Computed values

A Ti dopant on a Ta site (site 2 of 2) in ZrTa4C5 in I4/mmm (substitution level 1/20) was studied in r2SCAN, where its lattice parameter a equals 3.186 Å, its unit-cell parameter c equals 22.49 Å, its average distance from the dopant site to its 6 nearest neighbors equals 2.233 Å and its per-atom volume change ΔV/V0 equals -0.245 %. a (001)-oriented LiFePb2O6 surface in C2/c (8.5 Å thick film) was studied in r2SCAN (remark: not the ground state), where its surface formation energy equals 0.7 J/m². Within SG4, a (101)-oriented ScMo2Al4 surface in I4/mmm (8.2 Å thick film) is found to have a DOS within ~0.2 eV of EF of 0.635 states/eV per atom. Within SCAN+rVV10, a (11-20)-oriented AlBN2 surface in R3m (7.1 Å thick film) is found to have a computed lowest direct bandgap of 2.724 eV. Within LDA, La2PdAl6 in P-3m1 (remark: doubtful: it includes the strain energy of another functional's geometry) is found to have a formation energy of -0.5 eV atom⁻¹. Within TM, a (0001)-oriented Pt7Au2 surface in P-31m (13.7 Å thick film) (remark: doubtful: it includes the strain energy of another functional's geometry) is found to have a surface formation energy of 2.0 J/m². VRh2Ga in I4/mmm was studied in LDA, where its computed energy band gap equals 0.0 eV. a (001)-oriented Ba3CaMg surface in Cmcm (9.3 Å thick film) was studied in HISS, where its electron work function equals 2.5 eV. Within PBEsol, a (10-10)-oriented TaV2 surface in P63/mmc (13.1 Å thick film) is found to have a DOS within ~0.2 eV of EF of 1.039 states/eV per atom. Within PBEsol, CsBeBr3 in R3m is found to have a lattice parameter a of 7.416 Å and a unit-cell parameter c of 10.74 Å. Within r2SCAN, chalcopyrite ZnSiAs2 in I-42d is found to have a computed largest energy gap near the Fermi level of 1.414 eV and a computed electronic gap between occupied and empty levels of 1.414 eV. In the lab, ZnSiAs2 (I-42d) shows a band gap of 1.74 eV (chalcopyrite, 300 K). Within PBEsol, the (100) surface of MgAl2GeN4 in I-42m (11.3 Å film) is found to have an IP of 6.0 eV. A neutral La vacancy defect (site 2 of 2) in La6NSe3S2 in C2/m (36 atoms per supercell, pure elements as reference) was studied in PET-OMAD-S (machine-learned potential), where its E_f equals 1.8 eV. Within r²SCAN+rVV10+SOC, In substituting for Sn in A15 Mo3Sn in Pm-3n (1 in 8) (remark: doubtful: it includes the strain energy of another functional's geometry) is found to have a substitutional energy of 0.3 eV. The (010) surface of GeO2 in Cc (13.4 Å film) was studied in HSE06 (remark: doubtful: the cells may differ in a second way, such as a distortion that only some of them made, so their differences needn't come from the stated change), where its IP equals 8.6 eV. Neutral Zn on the W site (site 1 of 3) in MgZn3W4O16 in P2 (24 atoms per supercell, pure elements as reference) was studied in PBEsol, where its E_f equals 10.9 eV. Ni3Cu in P4/mmm was studied in HSE06, where its computed energy band gap equals 0.0 eV. A neutral P vacancy defect (site 3 of 5) in Ga6NP5 in P3m1 (48 atoms per supercell, pure elements as reference) was studied in r²SCAN+D4, where its E_f equals 3.4 eV. Within r2SCAN, a (0001)-oriented YPt2Pd3 surface in R-3m (7.0 Å thick film) is found to have a surface formation energy of 1.5 J/m². Within HSE06+D3(BJ), a sheet of CuAsO2 in P-1 (3 layers) is found to have a computed lowest direct bandgap of 2.561 eV and a hole effective mass (harmonic mean over directions) of 1.044 m_e. Within r2SCAN, a neutral O vacancy defect (2-fold site) in FeBiO4 in I41md (36 atoms per supercell) (remark: doubtful: the cells may be in different spin or electronic states, so their differences needn't come from the stated change) is found to have a DOS within ~0.4 eV of EF of 0.167 states/eV per atom, a spin polarization near EF of 6.57 %, a cell spin magnetic moment of 21.11 μ_B and a largest atomic spin magnetic moment of 3.682 μ_B. The (11-20) surface of SrAuAg in P-6m2 (7.1 Å film) was studied in rMS-RPBEl, where its DOS within ~0.2 eV of EF equals 0.319 states/eV per atom. Within HSE06, N substituting for S in Li4SSe in P4/mmm (1 in 4) (remark: doubtful) is found to have a computed largest energy gap near the Fermi level of 1.551 eV. A (100) film of KAgF5 (about 13 Å thick (on the ordered crystal's own axes), with Br for the outermost F) was studied in PBEsol, where its electron work function equals 7.3 eV.